DFT results

[Boltzmann equation in r2SCAN+rVV10] monoclinic RaGeAs2 (P2_1/c, No. 14): share of the lattice thermal conductivity that is tunnelling between modes at 300 K by the Boltzmann equation in r2SCAN = 5.98 %, ratio of the best direction's lattice thermal conductivity to the worst's at 300 K by the Boltzmann equation in r2SCAN = 1.53, lattice thermal conductivity in its worst direction at 300 K by the Boltzmann equation in r2SCAN = 1.14 W/(m K), mean width of the phonons, as a share of their frequency, at 300 K by the Boltzmann equation in r2SCAN = 1.78 %, mean lattice thermal conductivity in r2SCAN with dispersion forces at 300 K = 1.51 W/(m K)
[Boltzmann equation in r2SCAN] orthorhombic WZr3N6 (Cmc2_1, No. 36): share of the lattice thermal conductivity that is tunnelling between modes at 300 K by the Boltzmann equation in r2SCAN = 6.39 %, ratio of the best direction's lattice thermal conductivity to the worst's at 300 K by the Boltzmann equation in r2SCAN = 1.67, lattice thermal conductivity in its worst direction at 300 K by the Boltzmann equation in r2SCAN = 4.63 W/(m K), mean width of the phonons, as a share of their frequency, at 300 K by the Boltzmann equation in r2SCAN = 1.68 %, mean lattice thermal conductivity in r2SCAN at 300 K = 6.5 W/(m K)
[Boltzmann equation in r2SCAN] triclinic SmHfZr4GeNbO16 (P1, No. 1): share of the lattice thermal conductivity that is tunnelling between modes at 300 K by the Boltzmann equation in r2SCAN = 35.13 %, ratio of the best direction's lattice thermal conductivity to the worst's at 300 K by the Boltzmann equation in r2SCAN = 2.16, lattice thermal conductivity in its worst direction at 300 K by the Boltzmann equation in r2SCAN = 1.22 W/(m K), mean width of the phonons, as a share of their frequency, at 300 K by the Boltzmann equation in r2SCAN = 3.37 %, mean lattice thermal conductivity in r2SCAN at 300 K = 2.08 W/(m K)
[Boltzmann equation in r2SCAN] TaPtAl (P63/mmc): share of the lattice thermal conductivity that is tunnelling between modes at 300 K by the Boltzmann equation in r2SCAN = 1.02 %, mean width of the phonons, as a share of their frequency, at 300 K by the Boltzmann equation in r2SCAN = 1.42 %
[Boltzmann equation in r2SCAN] orthorhombic ScSbO4 (Pnc2, No. 30): share of the lattice thermal conductivity that is tunnelling between modes at 300 K by the Boltzmann equation in r2SCAN = 1.60 %, ratio of the best direction's lattice thermal conductivity to the worst's at 300 K by the Boltzmann equation in r2SCAN = 1.12, lattice thermal conductivity in its worst direction at 300 K by the Boltzmann equation in r2SCAN = 17.58 W/(m K), mean width of the phonons, as a share of their frequency, at 300 K by the Boltzmann equation in r2SCAN = 0.93 %, mean lattice thermal conductivity at 300 K by the Boltzmann equation in r2SCAN = 18.49 W/(m K)
[Boltzmann equation in r2SCAN] BaCuScS3 (Cmcm): share of the lattice thermal conductivity that is tunnelling between modes at 300 K by the Boltzmann equation in r2SCAN = 6.00 %, ratio of the best direction's lattice thermal conductivity to the worst's at 300 K by the Boltzmann equation in r2SCAN = 1.82, lattice thermal conductivity in its worst direction at 300 K by the Boltzmann equation in r2SCAN = 2.37 W/(m K), mean width of the phonons, as a share of their frequency, at 300 K by the Boltzmann equation in r2SCAN = 2.20 %, mean lattice thermal conductivity at 300 K by the Boltzmann equation in r2SCAN = 3.15 W/(m K)
[Boltzmann equation in r2SCAN] orthorhombic HfLa2O5 (Pnma, No. 62): share of the lattice thermal conductivity that is tunnelling between modes at 300 K by the Boltzmann equation in r2SCAN = 7.83 %, ratio of the best direction's lattice thermal conductivity to the worst's at 300 K by the Boltzmann equation in r2SCAN = 2.32, lattice thermal conductivity in r2SCAN at 300 K in the worst direction = 3.70 W/(m K), mean width of the phonons, as a share of their frequency, at 300 K by the Boltzmann equation in r2SCAN = 2.36 %, mean lattice thermal conductivity at 300 K by the Boltzmann equation in r2SCAN = 5.40 W/(m K)
[Boltzmann equation in r2SCAN] tetragonal WYBaRbO6 (P4/nmm, No. 129): share of the lattice thermal conductivity that is tunnelling between modes at 300 K by the Boltzmann equation in r2SCAN = 5.74 %, ratio of the best direction's lattice thermal conductivity to the worst's at 300 K by the Boltzmann equation in r2SCAN = 1.21, lattice thermal conductivity in its worst direction at 300 K by the Boltzmann equation in r2SCAN = 4.81 W/(m K), mean width of the phonons, as a share of their frequency, at 300 K by the Boltzmann equation in r2SCAN = 1.82 %, mean lattice thermal conductivity at 300 K by the Boltzmann equation in r2SCAN = 5.47 W/(m K)